Simulation summary

DFT-r2SCAN predicts that NdAlGe2O7 (P2_1/c) has an rms vibrational amplitude of neodymium along a single axis at T = 298 K of 0.064 Å, an rms vibrational amplitude of aluminum along a single axis at T = 298 K of 0.066 Å, an rms vibrational amplitude of germanium along a single axis at T = 298 K of 0.061 Å and an rms vibrational amplitude of oxygen along a single axis at T = 298 K of 0.085 Å.

DFT-r2SCAN gives PbB4O7 (Pmn2_1) a ΔE_f of -2.4 eV atom⁻¹. When it is measured, the formation enthalpy is -2858 kJ/mol (298 K).